Compound & Symmetry & System & Method & Remark & Result & experimental value \\
\hline
Li$_3$TaO$_4$ & P2/c, #13 & - & r²SCAN & without LO-TO splitting & ω$_{max}$(Γ) 798 cm-1 & - \\
PtSiS & Pca2$_1$, #29 & p-type carriers & HSE06 + SOC & - & 900 K Seebeck coefficient when doped to 1e+18 carriers per cubic centimeter 726 μV/K; 900 K Seebeck coefficient when doped to 1e+19 carriers per cubic centimeter 528 μV/K; 900 K Seebeck coefficient when doped to 1e+20 carriers per cubic centimeter 332 μV/K; 900 K Seebeck coefficient when doped to 1e+21 carriers per cubic centimeter 154 μV/K & - \\
ScGa2MoO6 & C2/c & at 600 K & r²SCAN+U & - & frequency at 50% cumulative lattice thermal conductivity for 100 nm grains 87 cm-1; frequency at 90% cumulative lattice thermal conductivity for 100 nm grains 240 cm-1 & - \\
double perovskite Sr$_2$GdSbO$_6$ & - & - & r²SCAN & - & convex hull distance ΔE$_{hull}$ 0.0 meV atom⁻¹; cohesion energy 5.61 eV atom⁻¹; density 6.37 g/cc; formation enthalpy with spin-orbit coupling -2.890 eV atom⁻¹ & Sr2GdSbO6 (tetragonal): density 6.42 g/cm³ \\